Simulation summary

Q: What does DFT-r2SCAN give for monoclinic Y4Ca5Ge10 [Pm, no. 6]?
A: The energy of formation is -0.80 eV per atom.

Task: estimate the DFT-r2SCAN result for triclinic Al6InAg24GdF48 [P1, no. 1].
Answer: bulk modulus 56 GPa

Task: estimate the DD-r²SCANH with spin-orbit coupling result for LiBaAlTe3 [Cmcm].
Answer: excess of the least direct gap over the band gap by DD-r2SCANH 0.05 eV

Task: estimate the DFT-r2SCAN result for monoclinic TiLaKOF6 [P2_1, no. 4].
Answer: shear modulus 33 GPa and Young's modulus 83 GPa

Task: estimate the DFT-HSE06 result for Ca6La5InGa18O6S36 [P1].
Answer: energy of formation -1.53 eV per atom

Task: estimate the DFT-r2SCAN result for the (01-12) face of trigonal Al2Nb2C [P-3m1, no. 164].
Answer: surface energy 1.40 J/m²

Task: estimate the DFT-r2SCAN result for pseudowollastonite-type BaGeO3 [C2/c, no. 15].
Answer: elongation of the equilibrium shape 1.44, flatness of the equilibrium shape 1.08, share of the equilibrium shape on its main form of face 25 %, mean surface energy of the equilibrium shape 0.62 J/m², formation energy of a 5 nm particle -2.406 eV per atom and sphericity of the equilibrium shape 0.90

Task: estimate the DFT-r2SCAN result for the (111) face of monoclinic WTiO4 [P2_1/c, no. 14].
Answer: work function 5.10 eV